Calculated properties

Q: What does rev-vdW-DF2 give for ScLi2Sb (space group #123) (remark: doubtful: it includes the strain energy of another functional's geometry)?
A: The energy of formation is -0.55 eV/atom.

Q: What does DFT-r2SCAN give for Nb2PtPd (space group I4/mmm)?
A: The volume is 16.1 Å³/atom.

Task: estimate the DFT-PBEsol result for FeMn3B2 (space group #42).
Answer: volume 8.4 Å³/atom

Task: estimate the MACE-MPA-0 (machine-learned potential) result for Ca2Sn3 (space group #71).
Answer: shear modulus (Hill average) 18.66 GPa, Young's modulus (Hill average) 47.66 GPa, Poisson's ratio (Hill average) 0.277, longitudinal speed of sound in a polycrystal 3.524 km/s, transverse speed of sound in a polycrystal 1.958 km/s and elastic Debye temperature 209.5 K

Q: What does DFT-r2SCAN give for Zn2Cd3S3Te2 (space group #5)?
A: The hole mass (harmonic mean over directions) is 0.334 m_e, the highest zone-centre vibration of the computed cell is 286.9 cm⁻¹ and the energy of mixing from Zn5S3Te2 and Cd5S3Te2 in the C2 structure is 9.186 meV/atom.

Task: estimate the PET-OMAD-S+D3(BJ) (machine-learned potential) result for ZnInGaS3Te (space group #1).
Answer: shear modulus (Hill average) 23.11 GPa, Young's modulus (Hill average) 58.98 GPa, highest zone-centre vibration of the computed cell 336.3 cm⁻¹, Poisson's ratio (Hill average) 0.276, longitudinal speed of sound in a polycrystal 3.944 km/s and transverse speed of sound in a polycrystal 2.194 km/s

Q: What does r²SCAN-L give for HfZr3CN3 (space group #156)?
A: The density of states within about 0.2 eV of the Fermi level is 0.269 states/eV per atom.

Q: What does DFT-PBEsol give for Ga3PSb2 (space group #156) (strained +3% in shear between [0001] and [11-20])?
A: The calculated band gap is 0.00 eV.

Q: What does r²SCAN+D3(BJ) give for MgSb2O6 (space group C2/m)?
A: The mean electron mass is 0.32 m_e.

Task: estimate the r²SCAN+D3(BJ)-ATM result for Ba2SrWO6 (space group #225) (cell parameters taken from Ba2SrSeO6) (remark: without LO-TO splitting).
Answer: top optical phonon 934 cm-1

Task: estimate the DFT-HSE06 result for MgPbSe2 (space group P-3m1).
Answer: calculated smallest direct gap 1.379 eV and hole mass (harmonic mean over directions) 0.274 m_e

Task: estimate the PBEsol+DMFT result for ZrHfMo (space group #107).
Answer: largest lasting moment of a d shell in the paramagnet 0.183 μB, largest instantaneous moment of a d shell 1.736 μB and mass enhancement of the quasiparticles 1.050